Task: estimate the r²SCAN result for orthorhombic MoPt₂GeSi₂ in Pmc2₁, No. 26.
Answer: interband part of Im ε(ω) at a photon energy of 0.5 eV 22, interband part of Im ε(ω) at a photon energy of 0.75 eV 11, interband part of Im ε(ω) at a photon energy of 1 eV 9.4, interband part of Im ε(ω) at a photon energy of 1.25 eV 11, interband part of Im ε(ω) at a photon energy of 1.5 eV 15 and interband part of Im ε(ω) at a photon energy of 2 eV 18

Task: estimate the r²SCAN result for Y4CoZn3 in P4/mmm.
Answer: mean Bader charge on yttrium atoms 1.46 e, mean Bader charge on cobalt atoms -1.59 e and mean Bader charge on zinc atoms -1.42 e